Calculated properties

Task: estimate the transition-state theory on optB88-vdW//r²SCAN+rVV10 result for the reaction Mo(cht)(CO)3 → C10H7MoO3* + H* (by C-H scission, on the surface's metal atoms; Mo(cht)(CO)3 = tricarbonyl(cycloheptatriene)molybdenum) at a full inhibitor layer of trimethoxy(propyl)silane (bound by Si(nPr)(OMe)3 → SiC5H13O2* + CH3O*; 1.7 per nm²), less one molecule per cell, on TiN(100) (clean surface) (10 Pa gas pressure, 1.78 nm² cell) (remark: not checked against measurements; assumes that the H is carried off; from a constrained structure, not a true saddle; its electronic state is in doubt; with estimated vibrations).
Answer: log10(net TOF / s⁻¹) at 150 °C, without competing reactions -7.5, log10(net TOF / s⁻¹) at 250 °C, without competing reactions -3.6 and log10(net TOF / s⁻¹) at 350 °C, without competing reactions -2.2

Q: What does transition-state theory on ωB97M-V//r²SCAN+rVV10 give for the reaction O-H* + SiH3Cl → O-SiH3* + HCl on amorphous HfO<sub>2</sub> with 6.7 OH/nm² (10 Pa gas pressure, 1.19 nm² cell) (remark: r2SCAN+rVV10 missed its lab check on sticking probabilities; a lower path may exist; one patch of a glass that a learned potential made; other bonds change too)?
A: The log10(net TOF / s⁻¹) at 150 °C, without competing reactions is -4.2, the log10(net TOF / s⁻¹) at 250 °C, without competing reactions is -3.3, the log10(net TOF / s⁻¹) at 350 °C, without competing reactions is -2.7 and the log10(net TOF / s⁻¹) at 450 °C, without competing reactions is -2.3.

Task: estimate the transition-state theory on r²SCAN+rVV10 result for WF6 adsorbed on a full inhibitor layer of acetic acid (bound by AcOH → C2H3O2* + ½ H2; 7.4 per nm²) on clean W(110) surface (cell footprint 1.48 nm²) (remark: not checked against measurements; the adsorbed precursor is ionized, so this holds only at about one per cell; with estimated vibrations).
Answer: molecular desorption activation energy from the local Arrhenius slope at 400 °C 0.85 eV, log10 of the pre-exponential for desorption of the adsorbed molecule without reaction, in s⁻¹, at 400 °C 15.5, log10 of the first-order rate constant for molecular desorption in s⁻¹ at 250 °C 7.3, log10 of the first-order rate constant for molecular desorption in s⁻¹ at 400 °C 9.1 and log10 of the first-order rate constant for molecular desorption in s⁻¹ at 550 °C 10.3

Task: estimate the transition-state theory on optB88-vdW//r²SCAN+rVV10 result for HfCl4 adsorbed on OCH<sub>3</sub>-terminated α-cristobalite SiO<sub>2</sub>(101) (4.9 OCH<sub>3</sub>/nm²) (10 Pa gas pressure, 1.63 nm² cell) (remark: not checked against measurements).
Answer: common logarithm of the fraction of sites occupied by the intact molecule at equilibrium at 250 °C, disregarding reactions -4.0

Task: estimate the transition-state theory on r²SCAN+rVV10 result for the reaction Ru(tmm)(CO)3 → Ru(CO)3* + tmm* (Ru(tmm)(CO)3 = tricarbonyl(trimethylenemethane)ruthenium) at a full inhibitor layer of p-toluidine (bound by toluidine → C7H8N* + ½ H2; 4.0 per nm²) on clean Cu(111) surface (10 Pa gas pressure, 1.48 nm² cell) (remark: not checked against measurements; a surface atom is drawn up, over an unknown barrier; from a constrained structure, not a true saddle; its electronic state is in doubt; the final products' energy is unknown; with estimated vibrations).
Answer: log10(net TOF / s⁻¹) at 150 °C, without competing reactions -43.9, log10(net TOF / s⁻¹) at 250 °C, without competing reactions -35.6 and log10(net TOF / s⁻¹) at 350 °C, without competing reactions -29.9